Q: What does B3LYP-D4/C-PCM with no outer waters give for [SnCl₂(H₂O)₂](aq) (seesaw, S = 0)?
A: The maximum harmonic vibrational wavenumber is 3820 cm^-1.

Task: estimate the B3LYP-D4/C-PCM with no outer waters result for [MoO₃(C₂H₂O₃)]²⁻ in aqueous solution (distorted trigonal bipyramidal, singlet, ligand bound by 1 alcohol O and 1 carboxyl O; ligand, in any protonation state: glycolate).
Answer: maximum harmonic vibrational wavenumber 3056 cm^-1

Q: What does B3LYP-D4/C-PCM with no outer waters give for the aqueous [Zn(C₆H₅O₃)(H₂O)₄]⁺ ion (octahedral, singlet, ligand bound by 1 carbonyl O and 1 phenolic O; ligand, in any protonation state: maltolate)?
A: The maximum harmonic vibrational wavenumber is 3830 cm^-1.

Task: estimate the B3LYP-D4/C-PCM with no outer waters result for the aqueous [Ga(C₂H₇O₇P₂)(H₂O)₄]²⁺ ion (octahedral, singlet, ligand bound by 2 phosphoryl O, protonated at alcohol O and phosphoryl O ×3; ligand, in any protonation state: 1-hydroxyethane-1,1-diphosphonate).
Answer: maximum harmonic vibrational wavenumber 3791 cm^-1

Q: What does B3LYP-D4/C-PCM with no outer waters give for [NbOF(OH)₂(H₂O)₂](aq) (distorted octahedral structure, 2S + 1 = 1)?
A: The maximum harmonic vibrational wavenumber is 3837 cm^-1.

Task: estimate the B3LYP-D4/C-PCM with no outer waters result for aqueous [Sn(C2H4O2)(OH)(H2O)2]⁺ (distorted seesaw, singlet, ligand bound by 1 carboxyl O, protonated at carboxyl O; ligand, in any protonation state: acetate).
Answer: maximum harmonic vibrational wavenumber 3817 cm^-1

Q: What does B3LYP-D4/C-PCM with no outer waters give for aqueous [Si(C3H2O4)(OH)3]⁻ (trigonal bipyramidal, singlet, ligand bound by 2 carboxyl O; ligand, in any protonation state: malonate)?
A: The maximum harmonic vibrational wavenumber is 3826 cm^-1.

Q: What does B3LYP-D4/C-PCM with no outer waters give for [AsOCl(OH)]⁻(aq) (singlet, trigonal-pyramidal structure)?
A: The maximum harmonic vibrational wavenumber is 3726 cm^-1.

Task: estimate the B3LYP-D4/C-PCM with no outer waters result for aqueous [Cu(HSO4)(H2O)3] (distorted seesaw, singlet, ligand bound by 1 sulfuryl O, protonated at sulfuryl O; ligand, in any protonation state: sulfate).
Answer: maximum harmonic vibrational wavenumber 3828 cm^-1

Q: What does B3LYP-D4/C-PCM with no outer waters give for aqueous [Ti(C6H5O)(OH)3(H2O)] (distorted trigonal bipyramidal, singlet, ligand bound by 1 phenolic O; ligand, in any protonation state: phenolate)?
A: The maximum harmonic vibrational wavenumber is 3824 cm^-1.

Q: What does B3LYP-D4/C-PCM with no outer waters give for the aqueous [Sc(C₅H₇O₂)(H₂O)₅]²⁺ ion (capped trigonal prismatic, singlet, ligand bound by 2 carbonyl O; ligand, in any protonation state: acetylacetonate)?
A: The maximum harmonic vibrational wavenumber is 3837 cm^-1.

Q: What does B3LYP-D4/C-PCM with no outer waters give for the aqueous [W(OH)₃(H₂O)₃]⁺ ion (distorted octahedral, triplet)?
A: The maximum harmonic vibrational wavenumber is 3814 cm^-1.

Task: estimate the B3LYP-D4/C-PCM with no outer waters result for the aqueous [NiF(H₂O)₅]⁺ ion (triplet state, octahedral geometry).
Answer: maximum harmonic vibrational wavenumber 3827 cm^-1

Task: estimate the B3LYP-D4/C-PCM with no outer waters result for the aqueous [TiCl(OH)(H₂O)₄]²⁺ ion (six-coordinate octahedral, total spin 0).
Answer: maximum harmonic vibrational wavenumber 3813 cm^-1

Task: estimate the B3LYP-D4/C-PCM with no outer waters result for [SnCl₂(OH)₃(H₂O)]⁻(aq) (six-coordinate octahedral, total spin 0).
Answer: maximum harmonic vibrational wavenumber 3812 cm^-1

Q: What does B3LYP-D4/C-PCM with no outer waters give for aqueous [HfCl2(OH)2(H2O)2] (distorted octahedral, singlet)?
A: The maximum harmonic vibrational wavenumber is 3850 cm^-1.